Computed values

When Ta4Pt3 (P6/mmm) (using the Ta4Co3 cell parameters) is calculated with optB86b-vdW (remark: doubtful), the electronic density of states near the Fermi level (within about 0.2 eV) is 0.450 states/eV per atom.

When WRuAl (P3_112) is calculated with WC, the electronic density of states near the Fermi level (within about 0.2 eV) is 0.640 states/eV per atom.

When TaWS2Se2 (P3m1) (+1% equibiaxial strain in (0001)) is calculated with HSE06+D3(BJ), the electronic density of states near the Fermi level (within about 0.2 eV) is 0.347 states/eV per atom, the E(ε) − E(0) is 3.095 meV per atom and the mean in-plane stress σ∥ (positive = tensile) is 2.726 GPa.

When SrRhGa6 (P4/mmm) is calculated with r²SCAN+SOC, the electronic density of states near the Fermi level (within about 0.2 eV) is 0.305 states/eV per atom.

When PdAgO2 (Pmmm) (+2% biaxial strain in the (001) plane) is calculated with DFT (PBEsol), the electronic density of states near the Fermi level (within about 0.2 eV) is 0.389 states/eV per atom, the ⟨vF⟩ is 3.458 10⁵ m/s, the E(ε) − E(0) is 4.859 meV per atom and the mean in-plane stress σ∥ (positive = tensile) is 2.964 GPa.

We ran SCAN+rVV10 on YAuSn (P6_3mc) and found that its electronic density of states near the Fermi level (within about 0.2 eV) is 0.187 states/eV per atom.

We ran DFT (PBEsol) on Sn3Ge2C (I-4m2) and found that its electronic density of states near the Fermi level (within about 0.2 eV) is 0.169 states/eV per atom, its GH is 33.28 GPa, its Young's modulus (Voigt–Reuss–Hill average) is 85.74 GPa, its elastic modulus C11 is 110.6 GPa, its elastic modulus C12 is 43.47 GPa and its elastic modulus C13 is 49.57 GPa.

We ran optB88-vdW on Zr3NiO (Cmcm) (+0.75% biaxial strain in the (010) plane) and found that its electronic density of states near the Fermi level (within about 0.2 eV) is 0.701 states/eV per atom.

We ran optB86b-vdW on Nb6V (C2/m) and found that its electronic density of states near the Fermi level (within about 0.2 eV) is 1.596 states/eV per atom.

When CMo2 (P-3m1) is calculated with DFT (r2SCAN), the electronic density of states near the Fermi level (within about 0.2 eV) is 0.466 states/eV per atom and the ⟨vF⟩ is 6.506 10⁵ m/s.

We ran DFT-LDA on CaLa2Ga (P4mm) and found that its electronic density of states near the Fermi level (within about 0.2 eV) is 1.154 states/eV per atom and its ⟨vF⟩ is 2.215 10⁵ m/s.

When Ga3AlN2As2 (Cm) is calculated with SCAN+rVV10, the electronic density of states near the Fermi level (within about 0.2 eV) is 0.044 states/eV per atom.

When InB3N2As2 (P3m1) is calculated with hybrid DFT (HSE06), the electronic density of states near the Fermi level (within about 0.2 eV) is 0.042 states/eV per atom.

We ran HSEsol on TaTi3C2 (Pm) and found that its electronic density of states near the Fermi level (within about 0.2 eV) is 0.467 states/eV per atom.

We ran OFR2 on CoNi2Ga (P4/mmm) (uniaxial strain ε = -1% along [001]) and found that its electronic density of states near the Fermi level (within about 0.2 eV) is 0.819 states/eV per atom, its ⟨vF⟩ is 2.201 10⁵ m/s, its spin polarisation in the vicinity of the Fermi level is -73.93 %, its largest atomic spin magnetic moment is 1.548 μB, its E(ε) − E(0) is 0.193 meV per atom and its uniaxial stress (tension positive) is -1.068 GPa.

We ran hybrid DFT (HSE06) on InAu2Sb (R-3m) and found that its electronic density of states near the Fermi level (within about 0.2 eV) is 0.387 states/eV per atom and its ⟨vF⟩ is 12.26 10⁵ m/s.